[PET-OMAD-S (machine-learned potential)] TiSi3C4 in P3m1, (11-20) surface, 7.8 Å film: surface formation energy = 2.31 J/m^2
[MACE-MPA-0+D3(BJ) (machine-learned potential)] MgZnSiO4 in I212121: isotropic shear modulus μ (Hill approximation) = 38.18 GPa, E_Hill = 102.1 GPa, maximum phonon frequency at Γ (simulation cell) = 884.9 cm⁻¹, isotropic Poisson ratio (VRH) = 0.337, longitudinal sound velocity vl (polycrystalline) = 6.430 km s⁻¹, shear sound speed (polycrystalline) = 3.190 km s⁻¹